Computed values

Compound; System; Method; Result
Ru-substituted tetragonal MoSi2(110) (one Mo site, 4.6 Å below the Mo/Si-terminated surface); -; rev-vdW-DF2; "Ru height above the topmost atoms of the clean surface -4.58 Å; displacement Δr of Ru from its nominal lattice site 0.02 Å; Ru–Si nearest-neighbour distance 2.61 Å; Ru–Mo nearest-neighbour distance 3.17 Å; Bader charge on Ru -0.65 e; largest host-lattice atomic displacement u_max 0.05 Å"
single Ru-for-Si substitution 0.4 Å under the terminating Sc plane of ScSi(010); axes labelled so that c < a < b; rev-vdW-DF2; "Ru height above the topmost atoms of the clean surface -0.37 Å; displacement Δr of Ru from its nominal lattice site 0.02 Å; Ru–Si nearest-neighbour distance 2.48 Å; Ru–Sc nearest-neighbour distance 2.61 Å; Bader charge on Ru -1.85 e; largest host-lattice atomic displacement u_max 0.14 Å"